Calculated properties

bare Re(0001), ordered monolayer of the phosphonic acid C12H27O3P (R-PO(OH)2 → RPO3H* + ½ H2, R = dodecyl), 4.36 molecules per nm², 2 per cell by BEEF-vdW on rev-vdW-DF2 geometries (remark: not checked against measurements) -> grafting energy per molecule from the vapour onto the ungrafted surface (favourable when negative) -2.45 eV, substrate workfunction (WF) before SAM deposition 5.24 eV
bare WC(0001), ending in W, ordered monolayer of the phosphonic acid C12H27O3P (R-PO(OH)2 → RPO3H* + ½ H2, R = dodecyl), 3.42 molecules per nm², 1 per cell by optB88-vdW on rev-vdW-DF2 geometries (remark: not checked against measurements) -> grafting energy per molecule from the vapour onto the ungrafted surface (favourable when negative) -4.00 eV
clean RuO$_2$(110), ordered monolayer of the alcohol C12H26O (R-OH → RO* + H*, R = dodecyl, H* on a surface anion), 2.55 molecules per nm², 1 per cell by rev-vdW-DF2 (remark: not checked against measurements; r2SCAN+rVV10's magnetism here may be an artefact; without spin, though the layer may be magnetic) -> grafting energy per molecule from the vapour onto the ungrafted surface (favourable when negative) -2.76 eV, ΔE$_{rxn}$ per unit area (vs uncoated surface + gas, negative if exothermic) -7.1 eV/nm²
bare rutile SnO$_2$(110), ordered monolayer of the thiol C6H6S (R-SH → RS* + H*, R = phenyl, H* on a surface anion), 4.66 molecules per nm², 2 per cell by rev-vdW-DF2 (remark: not checked against measurements; sensitive to the slab's thickness) -> grafting energy per molecule from the vapour onto the ungrafted surface (favourable when negative) -1.53 eV, ΔE$_{rxn}$ per unit area (vs uncoated surface + gas, negative if exothermic) -7.1 eV/nm²